Calculated properties

Compound & Symmetry & System & Method & Remark & Result \\
\hline
Hf$_2$S & P6$_3$/mmc & uniaxial strain ε = -1.2% along [11$\bar{2}$0] & r²SCAN & without LO-TO splitting & highest Γ-point phonon frequency 318 1/cm \\
Si$_5$CGe$_4$ & I$\bar{4}$m2 & - & rMS-RPBEl & - & mean atomic volume 19 Å³ per atom \\
YAuIn$_5$ & P4/mmm & - & vdW-DF3-opt2 & - & mean density of states in a window of roughly ±0.2 eV centred on E$_F$ 0.445 states/eV per atom \\
InGaP$_2$O$_8$ & C2 & - & BEEF-vdW & doubtful & hole conductivity effective mass (directional harmonic mean) 4.140 m_0 \\
MoTi$_2$Al & Fm$\bar{3}$m & - & PBEsol+DMFT & - & maximum PM-phase persistent d-shell moment 0.099 Bohr magnetons; highest instantaneous on-site magnetic moment of the d electrons 1.665 Bohr magnetons; m*/m$_{band}$ 1.148 \\
Ba2AuN & R3m & - & PET-MAD-S 1.6 (machine-learned potential) & - & mean atomic volume 28 Å³ per atom \\
TiIrRhGa & I$\bar{4}$m2 & - & PBEsol & - & mean atomic volume 14 Å³ per atom \\
Ba$_2$BiNbO$_6$ & C2/m & - & MACE-MPA-0 (machine-learned potential) & - & mean atomic volume 16 Å³ per atom \\
Mn$_2$PtGe & P4/mmm & - & HSE12 & - & magnetic moment per atom 2.1 Bohr magnetons per atom \\
CaScAu$_2$Ga$_2$ & P$\bar{3}$m1 & - & PET-OMAD-S (machine-learned potential) & - & mean atomic volume 20 Å³ per atom \\
Cd3AsBr2Cl & Pm & - & r²SCAN & - & heat of formation -0.8 eV per atom \\
PbSiGe$_2$ & C2/m & - & HSE06 & - & calculated bandgap energy 0.0 eV \\